Computed values

Formula, Space group, System, Theory, "Lowest obtained energy ΔE_min at 4.5 Å defect spacing and charge 0, measured from the closest-pair configuration [eV]"
wurtzite GaN, P63mc, Mg on Ga's site next to Sn on Ga's site, DFT-r2SCAN, 0.14